compound & space group & case & functional & result \\
\hline
BaSb$_2$Se$_4$ & Cmcm & antimony-121 Mössbauer spectra & r2SCAN+rVV10 & isomer shift against InSb (Sb) -7.50 mm/s; quadrupole coupling (Sb) 2.34 mm/s; field gradient Vzz (Sb) -5.35 ×10²¹ V/m²; field gradient's asymmetry (Sb) 0.34 \\
SrNi$_4$SbAs$_2$ & P4/mmm & antimony-121 Mössbauer spectra & r2SCAN & isomer shift against InSb (Sb) 1.96 mm/s; quadrupole coupling (Sb) -1.05 mm/s; field gradient Vzz (Sb) 2.39 ×10²¹ V/m²; field gradient's asymmetry (Sb) 0.00 \\
Sc$_4$Bi$_3$Sb & P2/c & antimony-121 Mössbauer spectra & r2SCAN+rVV10 & isomer shift against InSb (Sb) 1.36 mm/s; quadrupole coupling (Sb) -0.03 mm/s \\
SrCa2Sb2 & P-3m1 & 121Sb Mössbauer spectrum & r2SCAN+rVV10 & isomer shift against InSb (Sb) 1.53 mm/s; quadrupole coupling (Sb) -0.98 mm/s; field gradient Vzz (Sb) 2.25 ×10²¹ V/m²; field gradient's asymmetry (Sb) 0.00 \\
RbCdSbBr6 & P312 & 121Sb Mössbauer spectrum & r2SCAN+rVV10 & isomer shift against InSb (Sb) -9.91 mm/s; quadrupole coupling (Sb) 0.13 mm/s; field gradient Vzz (Sb) -0.30 ×10²¹ V/m²; field gradient's asymmetry (Sb) 0.00 \\
CsSbCl4 & C2/m & 121Sb Mössbauer spectrum & r2SCAN+rVV10 & isomer shift against InSb (Sb) -8.10 mm/s; quadrupole coupling (Sb) 6.18 mm/s; field gradient Vzz (Sb) -14.1 ×10²¹ V/m²; field gradient's asymmetry (Sb) 0.06 \\
Rh$_3$SbTe & Pmc2$_1$ & antimony-121 Mössbauer spectra & r2SCAN & isomer shift against InSb (Sb) 1.69 mm/s; quadrupole coupling (Sb) -9.17 mm/s; field gradient Vzz (Sb) 20.9 ×10²¹ V/m²; field gradient's asymmetry (Sb) 0.08 \\
YbSbI$_6$ & C2 & antimony-121 Mössbauer spectra & r2SCAN+rVV10 & isomer shift against InSb (Sb) -7.46 mm/s; quadrupole coupling (Sb) 0.52 mm/s; field gradient Vzz (Sb) -1.20 ×10²¹ V/m²; field gradient's asymmetry (Sb) 0.36 \\
CuNi$_2$SbO$_6$ & P1 & antimony-121 Mössbauer spectra & r2SCAN & isomer shift against InSb (Sb) 6.85 mm/s; quadrupole coupling (Sb) 1.54 mm/s; field gradient Vzz (Sb) -3.51 ×10²¹ V/m²; field gradient's asymmetry (Sb) 0.65 \\
FeGeSbO$_6$ & P4$_2$nm & antimony-121 Mössbauer spectra & r2SCAN & isomer shift against InSb (Sb) 8.20 mm/s; quadrupole coupling (Sb) 2.21 mm/s; field gradient Vzz (Sb) -5.05 ×10²¹ V/m²; field gradient's asymmetry (Sb) 0.10 \\
In4GeSb2Te & I-42m & 121Sb Mössbauer spectrum & r2SCAN+rVV10 & isomer shift against InSb (Sb) 0.48 mm/s; quadrupole coupling (Sb) -0.60 mm/s; field gradient Vzz (Sb) 1.38 ×10²¹ V/m²; field gradient's asymmetry (Sb) 0.00 \\
Zr$_5$SiSb$_2$ & I4/mcm & antimony-121 Mössbauer spectra & r2SCAN & isomer shift against InSb (Sb) 2.21 mm/s; quadrupole coupling (Sb) 5.30 mm/s; field gradient Vzz (Sb) 12.1 ×10²¹ V/m²; field gradient's asymmetry (Sb) 0.98 \\
Ti$_5$SiSb$_2$ & I4/mcm & antimony-121 Mössbauer spectra & r2SCAN & isomer shift against InSb (Sb) 2.26 mm/s; quadrupole coupling (Sb) -5.52 mm/s; field gradient Vzz (Sb) 12.6 ×10²¹ V/m²; field gradient's asymmetry (Sb) 0.88 \\
SrPtSb & P-6m2 & 121Sb Mössbauer spectrum & r2SCAN+rVV10 & isomer shift against InSb (Sb) 1.66 mm/s; quadrupole coupling (Sb) 2.14 mm/s; field gradient Vzz (Sb) -4.89 ×10²¹ V/m²; field gradient's asymmetry (Sb) 0.00 \\
Sr$_6$Sb$_2$N & P2$_1$/c & antimony-121 Mössbauer spectra & r2SCAN+rVV10 & isomer shift against InSb (Sb) 1.21 mm/s; quadrupole coupling (Sb) -2.54 mm/s; field gradient Vzz (Sb) 5.78 ×10²¹ V/m²; field gradient's asymmetry (Sb) 0.68 \\
Ce$_5$Sb$_3$ & P6$_3$/mcm & antimony-121 Mössbauer spectra & r2SCAN+rVV10 & isomer shift against InSb (Sb) 1.33 mm/s \\
MnSbSe$_2$I & C2/m & antimony-121 Mössbauer spectra & r2SCAN+rVV10 & isomer shift against InSb (Sb) -5.96 mm/s; quadrupole coupling (Sb) 8.19 mm/s; field gradient Vzz (Sb) -18.7 ×10²¹ V/m²; field gradient's asymmetry (Sb) 0.04 \\
Sr$_4$Sb$_2$S & Cmce & antimony-121 Mössbauer spectra & r2SCAN+rVV10 & isomer shift against InSb (Sb) 1.27 mm/s; quadrupole coupling (Sb) 3.36 mm/s; field gradient Vzz (Sb) -7.67 ×10²¹ V/m²; field gradient's asymmetry (Sb) 0.63 \\
CaNi$_2$Sb$_2$ & C2/m & antimony-121 Mössbauer spectra & r2SCAN & isomer shift against InSb (Sb) 1.14 mm/s; quadrupole coupling (Sb) -10.39 mm/s; field gradient Vzz (Sb) 23.7 ×10²¹ V/m²; field gradient's asymmetry (Sb) 0.03 \\
Pd$_7$CuSb$_2$ & I4/mmm & antimony-121 Mössbauer spectra & r2SCAN & isomer shift against InSb (Sb) 1.33 mm/s; quadrupole coupling (Sb) 3.74 mm/s; field gradient Vzz (Sb) -8.54 ×10²¹ V/m²; field gradient's asymmetry (Sb) 0.00 \\
Sb$_2$SeS$_2$ & R-3m & antimony-121 Mössbauer spectra & r2SCAN+rVV10 & isomer shift against InSb (Sb) -7.69 mm/s; quadrupole coupling (Sb) 0.28 mm/s; field gradient Vzz (Sb) -0.64 ×10²¹ V/m²; field gradient's asymmetry (Sb) 0.00 \\
LaSb$_3$ & Pm-3m & antimony-121 Mössbauer spectra & r2SCAN+rVV10 & isomer shift against InSb (Sb) -2.52 mm/s; quadrupole coupling (Sb) -12.94 mm/s; field gradient Vzz (Sb) 29.5 ×10²¹ V/m²; field gradient's asymmetry (Sb) 0.00 \\
BaHgSbH & P3m1 & 121Sb Mössbauer spectrum & r2SCAN+rVV10 & isomer shift against InSb (Sb) 0.65 mm/s; quadrupole coupling (Sb) 9.72 mm/s; field gradient Vzz (Sb) -22.2 ×10²¹ V/m²; field gradient's asymmetry (Sb) 0.00 \\
K$_2$SnSbH & P2$_1$/m & antimony-121 Mössbauer spectra & r2SCAN+rVV10 & isomer shift against InSb (Sb) 0.24 mm/s; quadrupole coupling (Sb) 14.64 mm/s; field gradient Vzz (Sb) -33.4 ×10²¹ V/m²; field gradient's asymmetry (Sb) 0.40 \\
SrRh$_6$Sn$_3$Sb & P-6m2 & antimony-121 Mössbauer spectra & r2SCAN & isomer shift against InSb (Sb) 3.13 mm/s; quadrupole coupling (Sb) -0.84 mm/s; field gradient Vzz (Sb) 1.92 ×10²¹ V/m²; field gradient's asymmetry (Sb) 0.00 \\
Hf$_6$IrSb$_2$ & P-62m & antimony-121 Mössbauer spectra & r2SCAN & isomer shift against InSb (Sb) 2.38 mm/s; quadrupole coupling (Sb) 0.90 mm/s; field gradient Vzz (Sb) -2.06 ×10²¹ V/m²; field gradient's asymmetry (Sb) 0.00 \\
ZnSb$_2$F$_8$ & C2/m & antimony-121 Mössbauer spectra & r2SCAN+rVV10 & isomer shift against InSb (Sb) -7.62 mm/s; quadrupole coupling (Sb) 13.08 mm/s; field gradient Vzz (Sb) -29.8 ×10²¹ V/m²; field gradient's asymmetry (Sb) 0.16 \\
RbCdSbI$_6$ & P312 & antimony-121 Mössbauer spectra & r2SCAN+rVV10 & isomer shift against InSb (Sb) -8.61 mm/s; quadrupole coupling (Sb) 0.13 mm/s; field gradient Vzz (Sb) -0.31 ×10²¹ V/m²; field gradient's asymmetry (Sb) 0.00 \\
AgMo$_2$SbO$_8$ & I-4 & antimony-121 Mössbauer spectra & r2SCAN & isomer shift against InSb (Sb) -11.68 mm/s; quadrupole coupling (Sb) -0.07 mm/s; field gradient Vzz (Sb) 0.158 ×10²¹ V/m²; field gradient's asymmetry (Sb) 0.00 \\
RbCaSb & P4/nmm & 121Sb Mössbauer spectrum & r2SCAN+rVV10 & isomer shift against InSb (Sb) 1.34 mm/s; quadrupole coupling (Sb) -1.77 mm/s; field gradient Vzz (Sb) 4.03 ×10²¹ V/m²; field gradient's asymmetry (Sb) 0.00 \\
Ga$_2$BiSb & I-42d & antimony-121 Mössbauer spectra & r2SCAN+rVV10 & isomer shift against InSb (Sb) 0.52 mm/s; quadrupole coupling (Sb) -0.07 mm/s; field gradient Vzz (Sb) 0.159 ×10²¹ V/m²; field gradient's asymmetry (Sb) 0.00 \\
CaSnSb & P4/nmm & antimony-121 Mössbauer spectra & r2SCAN+rVV10 & isomer shift against InSb (Sb) 0.62 mm/s; quadrupole coupling (Sb) -11.64 mm/s; field gradient Vzz (Sb) 26.6 ×10²¹ V/m²; field gradient's asymmetry (Sb) 0.00 \\